DFT results

## wurtzite AlN (P63mc), Be on Al's site next to Zn on Al's site, charge +1, spin 3/2, about Cs symmetry, nucleus: Zn with 4 N at 1.91 to 2.17 Å, part of the defect, 5.13 Å from the atom with the most spin
DD-PBE0 on HSE06 geometries results
remark: a lower, rearranged state exists; a state with opposed spins is lower; the ground state is unsure; the isotropic part lacks core polarization
isotropic hyperfine coupling constant of ⁶⁷Zn: -45.6 MHz
b(⁶⁷Zn) (hyperfine convention A∥ = a + 2b): -1.53 MHz

## zincite (zinc oxide), nearest-neighbor Cu_Zn–Ga_Zn pair, charge +1, spin 1/2, about C1 symmetry, nucleus: Zn with 4 O at 1.96 to 1.99 Å, 3.17 Å from the atom with the most spin
DD-PBE0 on HSE06 geometries results
remark: the isotropic part lacks core polarization
isotropic hyperfine coupling constant of ⁶⁷Zn: -1.57 MHz
b(⁶⁷Zn) (hyperfine convention A∥ = a + 2b): -0.22 MHz

## diamond cubic silicon (Fd3̄m, No. 227), nearest-neighbor Se_Si–Zn_Si pair, charge +1, spin 1/2, about Cs symmetry, nucleus: Zn with 3 Si at 2.33 to 2.40 Å and 1 Se at 2.62 Å, part of the defect, 2.4 Å from the atom with the most spin
PBEsol on HSE06 geometries results
remark: probably depends on the cell's size; the isotropic part lacks core polarization
isotropic hyperfine coupling constant of ⁶⁷Zn: -5.27 MHz
b(⁶⁷Zn) (hyperfine convention A∥ = a + 2b): 6.38 MHz

## alpha-aluminum oxide, nearest-neighbor N_O–Zn_Al pair, charge +1, spin 1/2, about C1 symmetry, nucleus: Zn with 4 O at 1.84 to 2.01 Å and 1 N at 2.22 Å, part of the defect, 2.22 Å from the atom with the most spin
DD-PBE0 on HSE06 geometries results
remark: this charge is never the stable one; the isotropic part lacks core polarization
isotropic hyperfine coupling constant of ⁶⁷Zn: -17.0 MHz
b(⁶⁷Zn) (hyperfine convention A∥ = a + 2b): -2.64 MHz

## beta-Ga2O3 (C2/m), Fe on Ga's site next to Zn on Ga's site, charge +2, spin 3, on the Ga site with 4 O at a mean 1.84 Å and the Ga site with 6 O at a mean 2.00 Å, about C1 symmetry, nucleus: Zn with 4 O at 1.89 to 2.00 Å, part of the defect, 3.3 Å from the atom with the most spin
HSE06 results
remark: the ground state is unsure; the isotropic part lacks core polarization
isotropic hyperfine coupling constant of ⁶⁷Zn: -1.96 MHz
b(⁶⁷Zn) (hyperfine convention A∥ = a + 2b): 0.34 MHz

## tetragonal SrTiO3 (I4/mcm), Zn on Ti's site, charge -1, spin 1/2, about C1 symmetry, nucleus: Zn with 6 O at 2.04 to 2.15 Å, part of the defect, 2.15 Å from the atom with the most spin
HSE06 results
remark: this charge is never the stable one; some of the distortion may be the host's own; the isotropic part lacks core polarization
isotropic hyperfine coupling constant of ⁶⁷Zn: -9.43 MHz
b(⁶⁷Zn) (hyperfine convention A∥ = a + 2b): 2.82 MHz